Computed values

According to HSE06-D3(BJ)//r2SCAN+rVV10, H2 adsorbed on amorphous SiO2 with 4.1 OH per nm², carrying the product of O-H* + RuCpEt(CO)2 → O-Ru(C5H5)(CO)2* + C2H6 (1.45 nm² cell) (remark: not checked against measurements; one patch of a glass that a learned potential made; the precursor's own reaction is doubtful; the slab has a lower form) has an E$_{ads}$ of the molecule (negative = bound) of -0.11 eV.